Sc2GeO5 (C2/c), +2% uniaxial strain along [010] / r2SCAN+rVV10 / electron effective mass m* 0.75 m0
SbTaO4 (Cmc2_1) / DFT-r2SCAN / electron effective mass m* 1.39 m0
PbMg7S6Se2 (P3m1) / DFT-r2SCAN / electron effective mass m* 1.31 m0
ordered Ga0.5Al0.5P0.75Sb0.25 (R3m) / MS-B86bl / electron effective mass m* 0.15 m0
ordered In0.5Ga0.5S0.25Se0.75 (Pm), -1.2% biaxial strain in the (001) plane / HSE06+D3 / electron effective mass m* 0.20 m0
caesium hexachlorotantalate (F-43m) / SCAN / electron effective mass m* 1.91 m0
Sr2GaSe4 (P2_1/c) / rev-vdW-DF2 / electron effective mass m* 0.66 m0
Y2Se3 (P-3m1), +2.25% shear strain between [1-100] and [0001] / HISS / electron effective mass m* 0.37 m0